Q: What does rev-vdW-DF2 give for solid Zr(C13H14)(OMe)(Me) (C13H14 has SMILES CC(C)(c1ccc[cH-]1)c1ccc[cH-]1) (P21/c molecular crystal with 4 formula units in the primitive unit cell) (remark: this method missed its lab check on differences between like compounds)?
A: The change in zero-point energy on sublimation is -3.3 kJ/mol.

Task: estimate the rev-vdW-DF2 result for solid Fe2(C4H8Se2)(CO)6 (C4H8Se2 has SMILES CC(C[Se-])C[Se-]) (molecular solid crystallizing in Pnma with 4 formula units in the primitive cell) (remark: this method missed its lab check on differences between like compounds).
Answer: change in zero-point energy on sublimation -2.7 kJ/mol

Task: estimate the rev-vdW-DF2 result for solid Cu(C8H23Si3)(C11H20N2) (C8H23Si3 has SMILES CC[Si-]([Si](C)(C)C)[Si](C)(C)C, C11H20N2 has SMILES CC(C)(C)n1[c-][n+](C(C)(C)C)cc1) (P1̄ molecular crystal with 2 formula units in the primitive unit cell) (remark: this method missed its lab check on differences between like compounds).
Answer: change in zero-point energy on sublimation -4.0 kJ/mol